{"formula": "Al-terminated NiAl(100) surface covered by a layer of N atoms", "case": "4.5 N atoms per nm²", "xc": "rev-vdW-DF2", "remark": "this method missed its lab check on pure metals; the clean slab may be magnetic", "per-N average adsorption energy relative to gaseous NH3 minus 3/2 gaseous H2, negative if exothermic [eV]": -0.54}